Calculated properties

the 4H polytype of SiC (P6₃mc) in which lead occupies 1.56% of the silicon sites (7.6×10²⁰ dopants per cm³) (charge-neutral periodic doping, hexagonal site bonded to 4 carbon atoms, cell fixed to the undoped r2SCAN lattice, dopant site symmetry 3m, no spin-orbit interaction) was studied in r²SCAN (remark: not checked against measurements; another form is close in energy, and other methods may prefer it), where its shift of the valence band edge on doping (aligned at the host's cores) equals 0.028 eV, its spectral weight kept by the valence band edge equals 90 %, its share of the valence band edge on Pb equals 2.7 %, its shift of the conduction band edge on doping (aligned at the host's cores) equals 0.015 eV, its spectral weight kept by the conduction band edge equals 92 % and its share of the conduction band edge on Pb equals 1.0 %.
Within LDA on r2SCAN+rVV10 geometries, a shorted capacitor of polar (Pca21) ZrO2 (001) between Co-ended CoSi2(001) electrodes (8 cation planes thick, fluorite-type CoSi2 strained to fit the film, abrupt single-domain model, polarization counted from cubic fluorite) (remark: the same calculation in HSE06 missed its lab check) is found to have an electron barrier (interface that the polarization points away from) of 1.08 eV, an electron barrier (interface that the polarization points toward) of 2.49 eV and a hole barrier (interface that the polarization points toward) of 1.33 eV.
An O atom (bonded to 1 In and 2 Ga at 1.85 to 2.01 Å) in amorphous In-Ga mixed oxide with a molar In-to-Ga ratio of 1:5 (quenched, defect-free, sample ID 5) was studied in HSE06 on r2SCAN geometries (remark: such values missed their lab check; a learned potential made the glass), where its quadrupole coupling C_Q of ¹⁷O equals 5.37 MHz.
The band of the C-C stretch of CH3 bonded to C (2 modes per cell) at the reacting site after the step ZnEt2 → ZnEt* + Et* on pristine Rh(111) (supercell cross-section 1.0 nm²) was studied in GGA-PBEsol (remark: not checked against measurements; the product may have lower forms), where its infrared intensity (per cell, field normal to the surface) equals 4.0 km/mol.
Within r²SCAN, an osmium dopant on a zirconium site in ZrB<sub>2</sub> (zirconium diboride) (space group #191) (remark: not checked against measurements; may not be converged with the cell's size) is found to have a solution energy (against bulk Os and bulk Zr) of 5.34 eV.
Within a mean-field microkinetic model on RPBE//rev-vdW-DF2 (worse than guessing on published processes), thermal ALD of TiN on N/Ti-terminated TiN(100) from Ti(CH3)2Cp2, then H2, then NH3 (doses: 10 Pa for 2 s then 100 Pa for 10 s then 100 Pa for 10 s, with 5 s purges) (remark: this model missed its lab check; the model lacks some of a nitride's states, so a lack of growth may be false; the model has no sink for the precursor's carbon, so any that stays limits growth; no growth of TiN; that may be false, as this functional puts deposition too far uphill) is found to have a net N growth per cycle (100 °C) of 0.00 atoms/nm², a net Ti growth per cycle (100 °C) of 0.00 atoms/nm², a net N growth per cycle (200 °C) of 0.00 atoms/nm², a net Ti growth per cycle (200 °C) of 0.00 atoms/nm², a net N growth per cycle (300 °C) of 0.00 atoms/nm² and a net Ti growth per cycle (300 °C) of 0.00 atoms/nm².
Within PBEsol on r2SCAN geometries, an Hf atom occupying an Zr site in amorphous Zr<sub>41</sub>Si<sub>11</sub>N<sub>48</sub> (averaged over sites) (remark: not checked against measurements; a learned potential made the glass) is found to have a substitution energy (against bulk Hf and bulk Zr) of -0.06 eV.
an excess Ru atom in non-crystalline MgAl<sub>2</sub>O<sub>4</sub> (defect charge -1, E<sub>F</sub> at mid-gap, mean over cells (lowest-energy site in each)) was studied in HSE06 on r2SCAN geometries (remark: not checked against measurements; a learned potential made the glass), where its solution energy (against a free Ru atom) equals 0.52 eV.
Within r²SCAN, Si on C's site at the C core of the basal 90° Shockley partial in SiC (silicon carbide) (space group #186) (4H polytype, Burgers vector 1/3⟨1-100⟩, line along ⟨11-20⟩, glide plane (0001), core structure: glide set, with the double-period reconstruction, one defect per 12.3 Å of line) is found to have a distance from Si to its nearest atom (in the bulk, charge 0) of 2.15 Å, a Löwdin charge of Si (in the bulk, charge 0) of -0.21 e and a relaxation volume (in the bulk, charge 0) of 15.7 Å³.
I in place of one Si atom 0.6 Å below the Si-terminated hexagonal MoSi2(10-11) surface (I relaxes off the site) was studied in r2SCAN+rVV10 on rescaled rev-vdW-DF2 geometries (remark: the same calculation in rev-vdW-DF2 missed its lab check on pure metals), where its substitution energy (I taken from gaseous HI minus ½ H2, Si returned to solid Si) equals -0.68 eV and its segregation energy (from the like site 4.5 Å deep, negative if this site is favored) equals -5.43 eV.
An O atom (bonded to 3 In; to 4 In without the defect; 3.04 Å from the defect) at an O vacancy holding one H (charge +1; as H on metal; the missing O was bonded to 3 In and 1 Ga; nearest metals Ga at 1.9 Å, In at 2.3 Å, In at 2.5 Å, In at 2.8 Å and In at 3.5 Å) in amorphous oxide with a metal composition of In:Ga:Zn = 10:1:1 was studied in r²SCAN (remark: not checked against measurements; a learned potential made the glass; without the cell's charged background, about 0.2 eV higher per unit of positive charge; with the core hole its sign may differ), where its initial-state O 1s binding-energy shift (relative to its element's mean in the defect-free film) equals 0.13 eV and its initial-state O 1s binding-energy shift (relative to the same atom without the defect) equals 0.06 eV.
An arsenic dopant on a germanium site paired with a silicon dopant on a germanium site in argutite (germanium dioxide) (charge 0, spin 1/2, about C2v symmetry, nucleus: Ge with 6 O at 1.87 to 1.92 Å, 2.93 Å from the atom with the most spin) was studied in r2SCAN on HSE06 geometries (remark: this charge is never the stable one; the sign means little, as η is near 1), where its quadrupole coupling eQVzz/h of ⁷³Ge equals 16.6 MHz.
Within r2SCAN+rVV10, the band of the O-H stretch of hydrogen-bonded OH bonded to two Hf (the lower in wavenumber of 2 such; one mode per cell) at the reacting site before the step O-H* + O-MoO2Cl* → (O)2MoO2* + HCl (earlier: MoO2Cl2 binds at O-H and loses Cl as HCl) on hydroxylated m-HfO<sub>2</sub>(-111) (2.3 terminal OH and 2.3 μ-OH per nm²) (supercell cross-section 1.3 nm²) (remark: not checked against measurements; other bonds also changed, which the equation doesn't show) is found to have an infrared intensity (per cell, field normal to the surface) of 22 km/mol.
Within HSE, interstitial nitrogen in monoclinic zirconia (space group #14) (spin-polarized, total moment 0 μB at charge state +1 and 1 μB at charge state 0, not the lowest-energy structure but a metastable one at charge state +1) (remark: a lower electronic state was found; one charge is never the lowest (negative U); from an extrapolated curve; such values missed their lab check) is found to have a relaxation energy (charge 0, from the geometry of charge +1) of 4.58 eV.
A boron-on-nitrogen antisite defect in BN (boron nitride) (space group #216) (charge +3, spin 1/2, about C1 symmetry, nucleus: B with 2 N at 1.58 to 1.70 Å and 3 B at 1.67 to 1.87 Å, part of the defect and with the most spin) was studied in DD-PBE0 on HSE06 geometries (remark: this charge is never the stable one), where its isotropic ¹¹B hyperfine coupling a equals 28.8 MHz, its axial ¹¹B hyperfine coupling b (A∥ = a + 2b) equals 33.1 MHz, its quadrupole coupling eQVzz/h of ¹¹B equals 2.23 MHz and its net spin on the atom (in its Voronoi cell) equals 0.320 electrons.
Within r2SCAN molecular dynamics, the recoil ejection of SiF2 from the surface of (0001) face of α-quartz SiO<sub>2</sub>, 9.7 geminal silanols per nm², modified by replacing OH with F (6.3 per nm²) (outward-normal kick to SiF<sub>2</sub> (2× Si-O surface bonds, Si at −1.28 Å relative to the highest atom), 1.44 nm² cell area, 0 K, one trajectory, 17.77 eV recoil, fragment comprising the kicked atoms and ligands that remained bound to them, less any that dissociated) (remark: may be off, as the trajectory didn't conserve energy well) is found to have a force pulling the departing fragment back (at 278.23 fs) of 0.60 eV/Å and a force pulling the departing fragment back (at 344.23 fs) of 0.76 eV/Å.
Within r2SCAN on r2SCAN+rVV10 geometries, an N atom (in C4H13N2Si; bonded to 2 C and Si) of the adsorbed product of the step O-H* + SiH(NMe2)3 → O-SiH(NMe2)2* + HNMe2 on chlorinated α-Al<sub>2</sub>O<sub>3</sub>(0001), with 5.1 terminal Cl and 5.1 bridging OH per nm² (surface concentration Γ = 0.73 nm⁻²) (remark: the product may have lower forms) is found to have a Bader charge of N (ground state) of -1.61 e, a Bader charge of N (with the core hole, counting its charge) of -1.36 e and an adsorbate's gain of Bader electrons with the core hole (which overstates the charge transfer) of 0.14.
Within HSE, an yttrium dopant on a boron site in cubic boron arsenide (space group #216) (q = +2, with off-site relaxation of the yttrium atom) (remark: rough, as its electronic state depends on the k-points; the force constants are rough) is found to have an on-site force constant of Y (softest direction) of 7.1 eV/Å², an on-site force constant of Y (intermediate direction) of 20.3 eV/Å² and an on-site force constant of Y (stiffest direction) of 22.0 eV/Å².
Within rev-vdW-DF2, a 3-layer stack of MoSe2 in AbA BcB AbA stacking (sites lettered from the bottom, anions in capitals) (remark: not checked against measurements; sensitive to the choice of valence shells) is found to have an interlayer binding energy (per interface) of 22.58 meV/Å².
An ordered monolayer of the thiol C2H6S (R-SH → RS* + ½ H2, R = ethyl) on clean platinum (111) surface (5 × 10¹⁴ molecules/cm², 1 per cell) was studied in rev-vdW-DF2 (remark: this kind of calculation missed its lab check), where its monolayer thickness (from the uncoated surface's top atom to the molecules', not counting H) equals 4.1 Å.
Within DLPNO-CCSD(T)/CBS//B3LYP-D4 plus ωB97M-V/SMD solvation, the aqueous cleavage of the Si-Si bond of Si(SiH3)F2-SiH3 (a cluster model of silicon) by F⁻ (1 further explicit water, etchant at 1 mol/L, associative path) (remark: this method missed its lab check; no saddle was found, so a constrained structure stands in for it; in ωB97M-V/SMD it lies below a neighboring minimum, so is no barrier from that side; with so few waters the separated reactants lie too high, so the etchant seems too reactive) is found to have a Gibbs energy of the first transition state relative to the separated reactants (Si-F forms, 25 °C) of 27.6 kJ/mol and a Gibbs energy of the second transition state relative to the separated reactants (Si-Si breaks, 25 °C) of 4.0 kJ/mol.
Within r2SCAN+rVV10, antipolar orthorhombic (Pbca) ZrO2 with Se on 3.12% of the anion sites (unstrained Zr<sub>32</sub>O<sub>62</sub>Se<sub>2</sub> supercell) (remark: not checked against measurements) is found to have an energy relative to the polar Pca21 phase of -18.2 meV per formula unit.
Within a mean-field microkinetic model on r2SCAN+rVV10//rev-vdW-DF2 (worse than guessing on published processes), thermal ALD of ScSi on Sc/Si-terminated ScSi(010) (axes c < a < b) from Sc(MeCp)3, then Si2Cl6, then H2 (doses: 10 Pa for 2 s then 100 Pa for 10 s then 100 Pa for 10 s, with 5 s purges) (remark: this model missed its lab check; the model has no silicide that is richer in Si; growth from the precursor alone may be false; the precursor already loosens a ligand as it lands; the model has no sink for the precursor's carbon, so any that stays limits growth; some by-products' volatility is assumed; no growth of ScSi, with solid ScCl3 favoured; that may be false, as this functional puts deposition too far uphill) is found to have a net Sc growth per cycle (100 °C) of 0.00 atoms/nm².
Within transition-state theory with Eckart tunneling on r2SCAN-D4//ωB97X-D3(BJ), the gas-phase protolysis Ru(MeCp)2 + HCOOH → Ru(HCOO)(MeCp) + MeCpH (MeCpH: 1-methylcyclopentadiene) (remark: the same calculation in ωB97M-V missed its lab check on rates) is found to have a log10 of the rate constant in cm³ molecule⁻¹ s⁻¹ (100 °C, high-pressure limit) of -35.8, a log10 of the rate constant in cm³ molecule⁻¹ s⁻¹ (200 °C, high-pressure limit) of -31.1, a log10 of the rate constant in cm³ molecule⁻¹ s⁻¹ (300 °C, high-pressure limit) of -28.1 and a log10 of the rate constant in cm³ molecule⁻¹ s⁻¹ (400 °C, high-pressure limit) of -25.9.